Simulation summary

Calculations on W4S5Se3 (space group Pm) (Pm order with 35% unlike pairs) with GGA-PBEsol (remark: doubtful: it includes the strain energy of another functional's geometry) yield an energy relative to the Pm ordering with 45% unlike pairs of 5.509 meV atom⁻¹.